1. NiSe, (0001) film, about 8 Å thick, with S for the outermost Se: DFT-PBEsol vacuum work function 5.11 eV
2. IrO<sub>6</sub>Sc<sub>2</sub>(001) surface [P4<sub>2</sub>/mnm], film thickness 14.0 Å: DFT-HSE06 vacuum work function 3.94 eV
3. AgSr<sub>5</sub>Zn<sub>4</sub>(110) surface [P4/mmm], film thickness 8.1 Å: DFT-HSE06 vacuum work function 2.66 eV
4. Al<sub>3</sub>V<sub>2</sub>(110) surface [P4<sub>1</sub>32], film thickness 9.4 Å: MVS vacuum work function 4.31 eV
5. HfIr<sub>2</sub>Sc<sub>2</sub>(11-20) surface [P-3m1], film thickness 4.5 Å: DFT-r2SCAN vacuum work function 3.54 eV
6. IrMgSc<sub>2</sub>(110) surface [Fm-3m], film thickness 4.7 Å: DFT-HSE06 vacuum work function 3.60 eV
7. Hf2Zr3Rh3 [Immm], (100) surface, 6.8 Å film: DFT-HSE06 vacuum work function 3.63 eV
8. BaCa(100) surface [P4/nmm], film thickness 7.0 Å: DFT-r2SCAN vacuum work function 2.50 eV
9. Ga<sub>2</sub>HfNb<sub>2</sub>(100) surface [P4/mbm], film thickness 7.0 Å: DFT-HSE06 vacuum work function 4.01 eV
10. B2 HfRu(110) surface [Pm-3m], film thickness 4.5 Å: DFT-PBEsol (remark: doubtful) vacuum work function 4.24 eV
11. ZrCd [P4/nmm], (110) surface, 8.7 Å film: HISS vacuum work function 3.64 eV
12. AuHf<sub>2</sub>Rh<sub>2</sub>(101) surface [P4/mbm], film thickness 10.3 Å: HSE12 vacuum work function 3.63 eV
13. NiRuSi, (001)-cut slab, about 10 Å thick, orientation given in the ordered crystal's axes, with iridium in place of the outermost nickel: DFT-HSE06 vacuum work function 4.87 eV
14. CaNi<sub>4</sub>Sn<sub>2</sub>(101) surface [I4/mcm], film thickness 5.4 Å: HSEsol vacuum work function 3.86 eV
15. Ni2AuCuSn4 [P-3m1], (10-10) surface, 10.5 Å film: AM05 vacuum work function 4.16 eV
16. AlInZr<sub>2</sub>(110) surface [P4/mmm], film thickness 4.3 Å: r2SCAN+rVV10 vacuum work function 3.79 eV
17. BaCuSe<sub>3</sub>Sn, (001)-cut slab, about 9 Å thick, orientation given in the ordered crystal's axes, with tellurium in place of the outermost selenium: DFT-PBEsol vacuum work function 4.89 eV
18. FeLiO<sub>6</sub>Si<sub>2</sub>(001) surface [C2/c], film thickness 9.9 Å: DFT-PBEsol (remark: not the ground state) vacuum work function 6.01 eV
19. AlCo<sub>5</sub>Ga<sub>4</sub>(101) surface [P4/mmm], film thickness 11.1 Å: DFT-r2SCAN (remark: doubtful) vacuum work function 4.25 eV
20. AuGaZr(11-20) surface [P6<sub>3</sub>mc], film thickness 8.7 Å: optPBE-vdW vacuum work function 4.64 eV
21. Ru<sub>3</sub>Ti<sub>5</sub>, (110)-cut slab, thickness ~9 Å, Mn replacing the outermost Ru atoms: DFT-HSE06 vacuum work function 4.49 eV
22. B2 LaTl(110) surface, film thickness 13.9 Å: DFT (LDA) vacuum work function 3.39 eV
23. Nb8Ir [I4/mmm], (100) surface, 14.5 Å film: vdW-DF2 vacuum work function 3.48 eV
24. CoSTe, substitutional Se on the S site in a sheet, site fraction 1/12: DFT-PBEsol (remark: doubtful) vacuum work function 4.31 eV
25. Cu5Ge [C2/m], (100) surface, 3.8 Å film: DFT-r2SCAN (remark: doubtful) vacuum work function 4.12 eV
26. Te<sub>2</sub>Y(100) surface [P4/nmm], film thickness 19.7 Å: WC vacuum work function 5.24 eV
27. Al<sub>2</sub>Zr<sub>3</sub>(100) surface [P4<sub>2</sub>/mnm], film thickness 3.8 Å: DFT-PBEsol vacuum work function 3.94 eV
28. Ag<sub>4</sub>Au(101) surface [I4/mmm], film thickness 8.5 Å: r2SCAN+SOC vacuum work function 4.25 eV
29. Y2Co3Ge [P63/mmc], (10-10) surface, 4.5 Å film: DFT-HSE06 (remark: doubtful) vacuum work function 2.83 eV
30. TaW2SnS8, P substituting for S (next to 3 W) in a sheet, 1 in 32: DFT-PBEsol vacuum work function 5.80 eV
31. Sn<sub>4</sub>Sr<sub>3</sub>Zn<sub>2</sub>(010) surface [C2/m], film thickness 9.3 Å: DFT-HSE06 vacuum work function 3.39 eV
32. Mg<sub>2</sub>N<sub>2</sub>Zn(100) surface [I4/mmm], film thickness 4.7 Å: HISS vacuum work function 3.86 eV